DFT results

At the GGA-PBE level, PbSi6C4Ge3 (R3m) (on the lattice of SnSi6C4Ge3) shows a DOS near E<sub>F</sub> (about ±0.4 eV) of 0.250 states/eV per atom.

According to GGA-PBEsol, Al<sub>4</sub>HfNbC<sub>5</sub> (R3m) has a DOS near E<sub>F</sub> (about ±0.4 eV) of 0.201 states/eV per atom.

According to optB86b-vdW, MoSb<sub>2</sub> (Pnnm) has a DOS near E<sub>F</sub> (about ±0.4 eV) of 0.872 states/eV per atom.

According to GGA-PBE, TiTaAlC (P-3m1) (P-3m1 order with 17% unlike pairs) has a DOS near E<sub>F</sub> (about ±0.4 eV) of 0.353 states/eV per atom and a relative energy taking the P-3m1 atomic ordering with 0% unlike-species pairs as zero of -13.87 meV atom⁻¹.

According to GGA-PBE, Hf<sub>4</sub>Nb<sub>2</sub>CN<sub>5</sub> (P-3m1) has a DOS near E<sub>F</sub> (about ±0.4 eV) of 0.242 states/eV per atom.

According to r2SCAN+SOC, PbSi11 (P3m1) (remark: doubtful) has a DOS near E<sub>F</sub> (about ±0.4 eV) of 0.080 states/eV per atom.

At the GGA-PBEsol level, HfTi<sub>3</sub>Si<sub>4</sub> (Pm) (Pm order with 30% unlike pairs) shows a DOS near E<sub>F</sub> (about ±0.4 eV) of 0.377 states/eV per atom.

According to GGA-PBE, SrHfCo2Ga10 (Pmmm) has a DOS near E<sub>F</sub> (about ±0.4 eV) of 0.366 states/eV per atom.

According to PW91, YScTa<sub>2</sub>Ga<sub>4</sub>As<sub>4</sub> (C222) (+2% uniaxial strain along [100], other dimensions held) has a DOS near E<sub>F</sub> (about ±0.4 eV) of 0.446 states/eV per atom.

According to GGA-PBE, beta-pyrochlore CsOs<sub>2</sub>O<sub>6</sub> (+1% uniaxial strain along [001]) has a DOS near E<sub>F</sub> (about ±0.4 eV) of 0.653 states/eV per atom, a strain energy per atom of 0.768 meV atom⁻¹ and a uniaxial normal stress (compression negative) of 1.800 GPa.

According to SCAN, W<sub>3</sub>N<sub>8</sub> (Cmmm) has a DOS near E<sub>F</sub> (about ±0.4 eV) of 0.750 states/eV per atom.

According to PBE+D3(BJ), TaW<sub>3</sub>S<sub>8</sub> (Cm) (-2% biaxial strain in the (100) plane) (remark: doubtful) has a DOS near E<sub>F</sub> (about ±0.4 eV) of 0.242 states/eV per atom.

According to r2SCAN+rVV10, WRe<sub>3</sub>S<sub>3</sub>Se<sub>5</sub> (Pm) has a DOS near E<sub>F</sub> (about ±0.4 eV) of 0.335 states/eV per atom.

At the r²SCAN level, In<sub>2</sub>AlN<sub>2</sub>As (Pm) (+1.6% biaxial strain in the (010) plane) shows a DOS near E<sub>F</sub> (about ±0.4 eV) of 0.132 states/eV per atom.

According to GGA-PBE, Ba<sub>2</sub>YCu<sub>4</sub>O<sub>8</sub> (Cmmm) has a DOS near E<sub>F</sub> (about ±0.4 eV) of 0.253 states/eV per atom.

According to GGA-PBE, Ni<sub>5</sub>AgIn<sub>6</sub> (Pmmm) (+1.5% shear strain between [100] and [010]) has a DOS near E<sub>F</sub> (about ±0.4 eV) of 0.530 states/eV per atom, a strain energy per atom of 0.400 meV atom⁻¹ and a shear stress component of 0.504 GPa.

At the GGA-PBE level, Mg<sub>3</sub>Ru<sub>2</sub> (P4<sub>1</sub>32) (-1% biaxial strain in the (001) plane) shows a DOS near E<sub>F</sub> (about ±0.4 eV) of 0.520 states/eV per atom, a strain energy per atom of 1.820 meV atom⁻¹ and an average of the two in-plane principal stresses (tension taken as positive) of -1.686 GPa.

At the r²SCAN level, FeSe (Cmme) (+1% biaxial strain in the (001) plane) shows a DOS near E<sub>F</sub> (about ±0.4 eV) of 0.326 states/eV per atom and a largest local magnetic moment (spin contribution) of 2.729 Bohr magnetons.

According to DFT-LDA, AlB<sub>2</sub>As<sub>3</sub> (P-6m2) (at 6 GPa) has a DOS near E<sub>F</sub> (about ±0.4 eV) of 0.255 states/eV per atom.

At the GGA-PBE level, Nb<sub>2</sub>W<sub>2</sub>SSe<sub>7</sub> (Pm) (-1% biaxial strain in the (001) plane) shows a DOS near E<sub>F</sub> (about ±0.4 eV) of 0.445 states/eV per atom.

According to GGA-PBE, Ga<sub>7</sub>CCl<sub>12</sub> (R-3) has a DOS near E<sub>F</sub> (about ±0.4 eV) of 0.156 states/eV per atom.

At the r²SCAN level, HfZrTiN<sub>3</sub> (C2/c) shows a DOS near E<sub>F</sub> (about ±0.4 eV) of 0.376 states/eV per atom and a relative energy vs. Imm2 ordering of -0.318 meV atom⁻¹.

At the PW91 level, Pd5Pb3 (Pbam) shows a DOS near E<sub>F</sub> (about ±0.4 eV) of 0.464 states/eV per atom.

At the GGA-PBEsol level, W2MoN3 (R32) (R32 order with 67% unlike pairs) shows a DOS near E<sub>F</sub> (about ±0.4 eV) of 0.526 states/eV per atom.

At the SCAN level, orthorhombic TiNiSi (Pnma) (at 9 GPa) shows a DOS near E<sub>F</sub> (about ±0.4 eV) of 0.447 states/eV per atom.

At the r²SCAN level, Sr3Ir2O7 (Ccce) (+1% uniaxial strain along [100]) (remark: doubtful) shows a DOS near E<sub>F</sub> (about ±0.4 eV) of 0.514 states/eV per atom.

According to PBE+SOC, ZrSi (Cmcm) has a DOS near E<sub>F</sub> (about ±0.4 eV) of 0.435 states/eV per atom.

At the BLYP level, FePd2Pt (Fmmm) (spins alternating (010) planes) shows a DOS near E<sub>F</sub> (about ±0.4 eV) of 1.039 states/eV per atom and a largest local magnetic moment (spin contribution) of 3.201 Bohr magnetons.

At the WC level, TiWO<sub>5</sub> (Pmm2) shows a DOS near E<sub>F</sub> (about ±0.4 eV) of 0.121 states/eV per atom.

At the GGA-PBE level, rutile VO2 (P42/mnm) (spins ferromagnetic) shows a DOS near E<sub>F</sub> (about ±0.4 eV) of 0.523 states/eV per atom, a spin polarization near the Fermi level of 78.76 % and a largest local magnetic moment (spin contribution) of 0.904 Bohr magnetons.

At the PBEsol+SOC level, HfMo<sub>5</sub>N<sub>6</sub> (C2/m) shows a DOS near E<sub>F</sub> (about ±0.4 eV) of 0.374 states/eV per atom.

At the WC level, PtSTe (Cm) shows a DOS near E<sub>F</sub> (about ±0.4 eV) of 0.285 states/eV per atom.